Simulation summary

When HfPtAl (P63/mmc, hexagonal) is calculated with r2SCAN meta-GGA, the lowest optical phonon at the zone centre (negative if imaginary) is -49.97 cm⁻¹. We ran DFT (PBEsol) on KAlGeO4 (I-4, tetragonal) (lattice fixed to that of KAlSiO4) and found that its lowest optical phonon at the zone centre (negative if imaginary) is 106.6 cm⁻¹, its mean electronic relative permittivity is 2.615, its long-wavelength refractive index (mean over directions) is 1.617 and its birefringence (extraordinary less ordinary index) is -0.007. We ran DFT (PBEsol) on CrB-type YCo and found that its lowest optical phonon at the zone centre (negative if imaginary) is 108.8 cm⁻¹. When ZnO (P3m1, trigonal) (-2.4% isotropic strain within the (0001) plane) is calculated with HSE06 hybrid DFT, the lowest optical phonon at the zone centre (negative if imaginary) is 56.72 cm⁻¹.